HSE06 gives a sodium-for-potassium substitution (Na_K) in KBS2 (R-3c) (1 in every 6 substituted) a lattice constant a of 15.74 Å, a lattice constant c of 8.423 Å, a mean distance from the doped site to its 9 nearest neighbours of 3.291 Å and a change in volume per atom of -2.885 %. r2SCAN predicts that a cobalt-for-palladium substitution (Co_Pd) in NbPdSi (Pnma) (1 in every 8 substituted) has a lattice constant a of 6.427 Å, a lattice constant b of 3.746 Å, a lattice constant c of 7.389 Å, a mean distance from the doped site to its 4 nearest neighbours of 2.350 Å and a change in volume per atom of -1.547 %. r2SCAN gives Ge2Si7C (Imm2) a lattice constant a of 3.716 Å, a lattice constant b of 3.754 Å and a lattice constant c of 26.51 Å. r2SCAN gives RhCu (P4/nmm) a lattice constant a of 2.689 Å and a lattice constant c of 7.033 Å.